cubic BaZrO₃, neutral V_Ba center, 40-atom simulation cell, with respect to the elemental phases by DFT (PBE) (remark: doubtful: it includes the strain energy of another functional's geometry) -> defect formation energy 8.12 eV
ordered GaTe₀.₅Se₀.₅ (space group P6₃mc), neutral Se_Te center, 32-atom simulation cell, with respect to the elemental phases by DFT-LDA (remark: doubtful: it includes the strain energy of another functional's geometry) -> defect formation energy -0.48 eV
ScZnInO4 (space group R3m), neutral In-on-Sc antisite, under +3% of biaxial strain in the (0001) plane, 28-atom cell, from the pure elements by DFT (PBEsol) -> defect formation energy 4.79 eV
AgCuAl (space group P3m1), neutral V_Al center, 27-atom simulation cell, with respect to the elemental phases by PET-MAD-S 1.6 (machine-learned potential) -> defect formation energy 0.97 eV
ordered Sn₀.₂Si₀.₃Ge₀.₅ (space group Cm), neutral V_Sn center, 30-atom simulation cell, with respect to the elemental phases by r²SCAN+rVV10 (remark: doubtful) -> defect formation energy 2.67 eV
ordered Si₀.₅Ge₀.₃₇₅Sn₀.₁₂₅ (space group P3m1), neutral V_Si center (next to 1 Ge and 3 Si), 32-atom simulation cell, with respect to the elemental phases by DFT (PBEsol) -> defect formation energy 0.62 eV
ordered Hf₀.₅Ti₀.₅O₂ (space group Cm), neutral V_Hf center (site 2 of 2), 36-atom simulation cell, with respect to the elemental phases by DFT (PBE) (remark: doubtful) -> defect formation energy 16.68 eV
ordered Hf₀.₅Ti₀.₅Si₂ (space group P2/c), neutral V_Ti center, 24-atom simulation cell, with respect to the elemental phases by r²SCAN+rVV10 (remark: doubtful: it includes the strain energy of another functional's geometry) -> defect formation energy 4.37 eV
CdHgSSe (space group R3m), neutral Hg_Cd center, 28-atom simulation cell, with respect to the elemental phases by PET-OMAD-S (machine-learned potential) -> defect formation energy 0.84 eV
γ-GaSe (space group R3m), neutral V_Se center (site 1 of 2), -1.5% biaxial (0001) strain, 28-atom supercell, Se-rich conditions by DFT-LDA (remark: doubtful: it includes the strain energy of another functional's geometry) -> defect formation energy 2.74 eV
TaSTe (space group I4̄m2), neutral V_Ta center, 24-atom simulation cell, with respect to the elemental phases by DFT (r2SCAN) -> defect formation energy 2.07 eV
YAl₂N₃ (space group Cmc2₁), neutral V_N center (3-fold site), 36-atom simulation cell, with respect to the elemental phases by DFT (PBEsol) -> defect formation energy 4.64 eV
Ge3Si3N8 (space group P-6), neutral N vacancy (next to 2 Ge and 1 Si), 28-atom cell, from the pure elements by PET-OMat-S (machine-learned potential) -> defect formation energy 2.77 eV
ZnSiO₃ (space group P1̄), neutral Cuᵢ center, 30-atom simulation cell, with respect to the elemental phases by DFT (PBEsol) -> defect formation energy 3.55 eV
GeSiO4 (space group Cmmm), neutral Si vacancy, 24-atom cell, from the pure elements by r²SCAN+rVV10 -> defect formation energy 15.36 eV
CoAg2Cu (space group Cm), neutral Cu vacancy (next to 5 Ag, 2 Co and 5 Cu), 24-atom cell, from the pure elements by DFT (PBEsol) -> defect formation energy 1.12 eV
In₃GaP₂As₂ (space group Pmm2), neutral In_P center (next to 2 Ga and 2 In), 32-atom simulation cell, with respect to the elemental phases by DFT (PBE) (remark: doubtful: it includes the strain energy of another functional's geometry) -> defect formation energy 2.35 eV
InGaO₃ (space group P6₃/mmc), neutral In_Ga center, 30-atom simulation cell, with respect to the elemental phases by DFT (PBE) -> defect formation energy 1.06 eV
HfZrO₃Te, neutral V_Zr center in a sheet, 24-atom simulation cell, with respect to the elemental phases by WC (remark: doubtful: it includes the strain energy of another functional's geometry) -> defect formation energy 3.84 eV
ZrSnSe₄ (space group C2/m), neutral V_Zr center, 36-atom simulation cell, with respect to the elemental phases by PET-MAD-S 1.6 (machine-learned potential) (remark: doubtful: it includes the strain energy of another functional's geometry) -> defect formation energy 8.74 eV
Hf₈C₃N₅ (space group P1̄), neutral C_N center (site 3 of 3), 32-atom simulation cell, with respect to the elemental phases by DFT (r2SCAN) -> defect formation energy 2.02 eV
TaNb3C4 (space group P-6m2), neutral Ta-on-Nb antisite (site 2 of 2), 32-atom cell, from the pure elements by PET-OMat-S (machine-learned potential) -> defect formation energy -0.15 eV
InGaAl2O6 (space group P1), neutral F interstitial, 30-atom cell, from the pure elements by DFT (r2SCAN) -> defect formation energy -0.24 eV
ordered TiSi₀.₈₇₅Ge₀.₁₂₅ (space group P2/m), neutral V_Si center (site 1 of 5), 32-atom simulation cell, with respect to the elemental phases by PET-OMat-S (machine-learned potential) -> defect formation energy 1.96 eV